compound  system  method  remark  Ga 2p3/2 XPS binding energy referred to the vacuum level of the surface before adsorption and calibrated to a single measured peak [eV]
amorphous InGaZnO4 with a surface OH density of 6.9 nm⁻²  surface Ga atom (bonded to 4 O, and to N of the adsorbate; 0.7 Å below the adsorbate-free surface's top heavy atom) beside reacted ZrCp(NMe2)3 (turned into C11H24N3Zr (with H from the slab, on Ga and O)), adsorption density 0.86 nm⁻²  PBEsol ΔSCF on r²SCAN+rVV10 geometries  its lab check passed, but had no case like this; one small patch, and a learned potential made the glass; the surface is metastable, as it has a lower form; its calibration, in a metal, may not carry over; other products may be lower  1121.91